Simulation summary

Crystal; Symmetry; System; Method; Remark; Result; observed
MnCuZnAl; P4mm, No. 99; shear strain of +1.12% between the [100] and [001] directions; PBEsol; -; "density of states within about 0.4 eV of the Fermi level 0.458 states/eV per atom; spin polarisation near the Fermi level -21.00 %; largest spin moment on one atom 2.735 μB"; -
SrBaZr2O6; Fm-3m; -; rigid-ion Morse (force field); -; bulk modulus 181 GPa; -
RhIr3O8; Cmmm, No. 65; (001) in-plane biaxial strain of +2%; LDA; -; calculated band gap 0.00 eV; -
NbN; P6_3mc, No. 186; -; PBE; -; "density 6.751 g/cm³; mean distance to the nearest neighbour 1.978 Å; lattice constant a 3.183 Å; lattice constant c 5.995 Å; shortest distance from Nb to another atom 1.978 Å"; NbN (phase not stated): density = 8.4 g/cm³ (298 K)
Li2PtGa; F-43m; -; PET-OMAD-S (machine-learned potential); -; bulk modulus 87 GPa; -
W2Mo; P-3m1; -0.75% biaxial strain in the (0001) plane; EAM (force field); -; "energy relative to the unstrained cell 2.919 meV/atom; mean in-plane stress, positive in tension -3.948 GPa"; -
LiBiO3; R32, No. 155; -; PBEsol; doubtful: the gap is so narrow that the bands may be inverted; hole mass (harmonic mean over directions) 3.295 m_e; -
B2NAs; P-6m2, No. 187; -; HSE06@PBE; -; calculated band gap 0.60 eV; -
CdMg2ZnS3Se; Cm, No. 8; (001) in-plane biaxial strain of -1.2%; LDA; -; mean electron effective mass 0.17 electron masses; -
Ni4Si3Ge; Pm; -; PBE; -; formation energy -0.41 eV per atom; -
TiSiO4; F-43m, No. 216; -; SevenNet-l3i5+D3(BJ) (machine-learned potential); -; volume 20.8 Å³ per atom; -
HfTiI8; P2; -; SevenNet-l3i5+D3(BJ) (machine-learned potential); -; volume 37.6 Å³ per atom; -
InAu7O4; C2/m, No. 12; -; PBE; -; formation energy -0.05 eV per atom; -
ScInGaAlO6; R3, No. 146; (0001) in-plane biaxial strain of -3%; PET-OMAD-S (machine-learned potential); -; "energy relative to the unstrained cell 25.67 meV/atom; mean in-plane stress, positive in tension -13.59 GPa"; -
WMoS4; P-6m2, No. 187; -; PBE+D3(BJ); -; volume 17.3 Å³ per atom; -
HfRu2IrO8; Pmmm, No. 47; (100) in-plane biaxial strain of +4.5%; MACE-MPA-0 (machine-learned potential); -; "energy relative to the unstrained cell 38.09 meV/atom; mean in-plane stress, positive in tension 11.08 GPa"; -
SnSi7C8; Pm, No. 6; -; GFN1-xTB (tight binding); -; lowest optical phonon at the zone centre (negative if imaginary) 108.6 cm⁻¹; -
Mo2CoAl; F-43m, No. 216; -; MACE-MPA-0 (machine-learned potential); -; lowest optical phonon at the zone centre (negative if imaginary) 110.3 cm⁻¹; -
Sc2AlGaSb4; P4/mmm, No. 123; -; PBE; -; density of states within about 0.2 eV of the Fermi level 0.511 states/eV per atom; -
InGa5N6; Cm; +3% uniaxial strain along [100], other dimensions held; GLLB-SC; -; calculated smallest direct gap 2.014 eV; -
TaNbRu2; P4/mmm, No. 123; -; PET-OMat-S (machine-learned potential); -; lowest optical phonon at the zone centre (negative if imaginary) 107.3 cm⁻¹; -
Ag4InGe; P-6m2, No. 187; -; PET-MAD-S 1.6 (machine-learned potential); without LO-TO splitting; highest zone-center phonon frequency 167 cm⁻¹; -
Fe7Ni; Im-3m, No. 229; (111) in-plane biaxial strain of -0.8%; CHGNet 0.3.0 (machine-learned potential); -; "energy relative to the unstrained cell 0.957 meV/atom; mean in-plane stress, positive in tension -1.676 GPa"; -
Ta2O5; Pbam, No. 55; shear strain of +1.2% between the [100] and [010] directions; PBE; -; mean electron effective mass 0.72 electron masses; -